Calculated properties

[r2SCAN meta-GGA] SrNiSn₂ (Cmcm, orthorhombic): modulus of rigidity (G) = 32 GPa, modulus of elasticity = 83 GPa
[HSE06 hybrid DFT] MgHgTe₂ (I4̄2d, tetragonal): computed smallest valence-to-conduction band separation at the same k-point = 1.57 eV, computed band gap in the presence of spin-orbit coupling = 1.28 eV
[r2SCAN meta-GGA] MgFeGaO₄ (Imma, orthorhombic): net spin moment = 0.00 μB per atom
[r2SCAN+rVV10] D022 niobium trialuminide: modulus of rigidity (G) = 116 GPa, modulus of elasticity = 273 GPa
[r2SCAN meta-GGA] Hf₃AsN (Cmcm, orthorhombic): ρ = 12.97 g/cm3, energy above the lowest-energy combination of other phases = -18 meV per atom, E_coh per atom = 6.68 eV per atom, electronic DOS g(E_F) = 0.28 per eV per atom
[r2SCAN meta-GGA] NiRhGa (C2/m): ρ = 10.10 g/cm3, energy above the lowest-energy combination of other phases = 61 meV per atom, E_coh per atom = 4.72 eV per atom, electronic DOS g(E_F) = 0.50 per eV per atom
[r2SCAN+rVV10] HgInAlSe4 (I-4): ΔE_f = -0.69 eV per atom
[r2SCAN meta-GGA] Mg2Au5 (C2/c): ρ = 14.06 g/cm3, energy above the lowest-energy combination of other phases = 34 meV per atom, E_coh per atom = 3.34 eV per atom, electronic DOS g(E_F) = 0.26 per eV per atom
[r2SCAN meta-GGA] SrCaMgSi2O7 (P21), (11-1) surface: surface energy per unit area = 1.19 J/m2
[r2SCAN meta-GGA] InGaAsP (R3m, rhombohedral): modulus of rigidity (G) = 39 GPa, modulus of elasticity = 100 GPa
[r2SCAN meta-GGA] Ba₄SbCl₅ (Immm, orthorhombic): modulus of rigidity (G) = 12 GPa, modulus of elasticity = 31 GPa
[r2SCAN meta-GGA] Sc2PdAl (P4/mmm): net spin moment = 0.00 μB per atom
[r2SCAN+rVV10] Pd₃Se₄ (C2/m, monoclinic): ρ = 7.79 g/cm3, energy above the lowest-energy combination of other phases = 32 meV per atom, E_coh per atom = 3.77 eV per atom, electronic DOS g(E_F) = 0.41 per eV per atom
[HSE06 hybrid DFT] Sr₃GeO (Pnma, orthorhombic): computed band gap = 0.78 eV
[r2SCAN meta-GGA] GdCu4In (F-43m): ρ = 9.34 g/cm3, energy above the lowest-energy combination of other phases = -18 meV per atom, E_coh per atom = 3.94 eV per atom, electronic DOS g(E_F) = 0.02 per eV per atom
[derived from HSE06+D3, and from the study of doping limits (r2SCAN, against HSE06's band edges)] Ag₂InGaSe₄ (I4̄, tetragonal): width of the Fermi-level window between the doping limits = 1.32 eV